First-principles data

Co₃NiSi₄ [R3, #146], (112̄0) plane strained biaxially by -2% by DFT (LDA) → mean density of states in a window of roughly ±0.2 eV centred on E_F 0.372 states/eV per atom, strain energy E_s 11.91 meV per atom, average in-plane stress (σ_xx + σ_yy)/2 (tensile > 0) -9.429 GPa
Pb2TiMnO6 [P4/mmm] by r2SCAN+rVV10 → mean density of states in a window of roughly ±0.2 eV centred on E_F 0.092 states/eV per atom, electron spin polarization in an energy window around E_F 70.25 %, highest spin magnetic moment among all atomic sites 2.768 μB
η-AuSn4 [Ccce], +1% biaxial strain in the (001) plane by WC → mean density of states in a window of roughly ±0.2 eV centred on E_F 0.470 states/eV per atom
FeNiB₂ [P2₁/m, #11], uniaxially strained by +1.5% along [100] by DFT-PBEsol → mean density of states in a window of roughly ±0.2 eV centred on E_F 0.379 states/eV per atom, strain energy E_s 1.687 meV per atom, uniaxial tensile stress (negative in compression) 4.936 GPa
MnFe₂ [Cmmm, #65] by DFT (LDA) → mean density of states in a window of roughly ±0.2 eV centred on E_F 1.330 states/eV per atom, electron spin polarization in an energy window around E_F 45.09 %, highest spin magnetic moment among all atomic sites 2.159 μB
L12 HfRh₃, (001) plane strained biaxially by -1.2% by r2SCAN+SOC → mean density of states in a window of roughly ±0.2 eV centred on E_F 0.818 states/eV per atom, mean carrier speed at the Fermi energy 4.546 10⁵ m/s, strain energy E_s 5.029 meV per atom, average in-plane stress (σ_xx + σ_yy)/2 (tensile > 0) -4.558 GPa
NiAs-type nickel(II) telluride by DFT (LDA) → mean density of states in a window of roughly ±0.2 eV centred on E_F 0.592 states/eV per atom, mean carrier speed at the Fermi energy 4.989 10⁵ m/s
SrTiSi₂ [Pmc2₁, #26] by DFT-PBE → mean density of states in a window of roughly ±0.2 eV centred on E_F 0.850 states/eV per atom, Voigt–Reuss–Hill shear modulus 33.04 GPa, aggregate Young's modulus Y (VRH) 82.99 GPa
ordered Nb₀.₅Ta₀.₅SeTe [P6̄m2, #187], pressurized to 3 GPa by DFT-PBEsol → mean density of states in a window of roughly ±0.2 eV centred on E_F 1.039 states/eV per atom
TiTaC₂ [R3m, #160] by TPSS → mean density of states in a window of roughly ±0.2 eV centred on E_F 0.346 states/eV per atom, mean carrier speed at the Fermi energy 5.005 10⁵ m/s
CoCu [P4/nmm, #129] by DFT-PBE → mean density of states in a window of roughly ±0.2 eV centred on E_F 0.840 states/eV per atom, mean carrier speed at the Fermi energy 3.494 10⁵ m/s, electron spin polarization in an energy window around E_F -63.73 %, Voigt–Reuss–Hill shear modulus 69.13 GPa, aggregate Young's modulus Y (VRH) 181.5 GPa, C11 271.5 GPa
PtNiGeSi [Pm, #6], (001) plane strained biaxially by +2.4% by SCAN → mean density of states in a window of roughly ±0.2 eV centred on E_F 0.317 states/eV per atom
Fe₂Pt₃Ni₃ [P4mm, #99], uniaxially strained by +1% along [001] by revTPSS → mean density of states in a window of roughly ±0.2 eV centred on E_F 0.796 states/eV per atom, electron spin polarization in an energy window around E_F -53.17 %, highest spin magnetic moment among all atomic sites 3.099 μB
CoNiO4, sheet, +1% uniaxial strain along a shortest lattice vector by DFT-PBEsol → mean density of states in a window of roughly ±0.2 eV centred on E_F 0.433 states/eV per atom, electron spin polarization in an energy window around E_F -92.13 %, highest spin magnetic moment among all atomic sites 0.725 μB, strain energy E_s 0.977 meV per atom, 2D uniaxial stress σ (positive in tension) 1.407 N/m
Mg2Co3Ni3C2 [Pmmm] by DFT-r2SCAN → mean density of states in a window of roughly ±0.2 eV centred on E_F 0.522 states/eV per atom
AlB2-type lutetium diboride by DFT (LDA) → mean density of states in a window of roughly ±0.2 eV centred on E_F 0.290 states/eV per atom, mean carrier speed at the Fermi energy 6.862 10⁵ m/s
W3Re [R-3m] by DFT-PBE → mean density of states in a window of roughly ±0.2 eV centred on E_F 0.704 states/eV per atom, mean carrier speed at the Fermi energy 6.555 10⁵ m/s
LiAg₇ [Fm3̄m, #225], lattice parameters set to LiPt₇ values by DFT-PBE → mean density of states in a window of roughly ±0.2 eV centred on E_F 0.270 states/eV per atom
Nb2Zr2N3 [I4/mmm], +1.2% uniaxial strain along [110] by LDA (VWN) → mean density of states in a window of roughly ±0.2 eV centred on E_F 0.479 states/eV per atom
CoCu₂ [Fm3̄m, #225] by WC → mean density of states in a window of roughly ±0.2 eV centred on E_F 1.732 states/eV per atom, electron spin polarization in an energy window around E_F -78.12 %, C11 152.4 GPa, C12 141.3 GPa, C44 -3.16 GPa, highest spin magnetic moment among all atomic sites 1.411 μB
MoCo₃ [Pm3̄m, #221], lattice parameters set to TaCo₃ values by rSCAN → mean density of states in a window of roughly ±0.2 eV centred on E_F 0.567 states/eV per atom, mean carrier speed at the Fermi energy 2.837 10⁵ m/s, electron spin polarization in an energy window around E_F 11.46 %, highest spin magnetic moment among all atomic sites 0.582 μB
B2 HfCo [Pm-3m] by rev-vdW-DF2 → mean density of states in a window of roughly ±0.2 eV centred on E_F 1.097 states/eV per atom, mean carrier speed at the Fermi energy 3.827 10⁵ m/s, electron spin polarization in an energy window around E_F -13.67 %, highest spin magnetic moment among all atomic sites 0.437 μB
BaCd₂S₃ [Cmmm, #65] by optB88-vdW → mean density of states in a window of roughly ±0.2 eV centred on E_F 0.091 states/eV per atom
Ba₂BiNbO₆ [P4/mmm, #123], pressurized to 7.5 GPa by DFT (LDA) → mean density of states in a window of roughly ±0.2 eV centred on E_F 0.139 states/eV per atom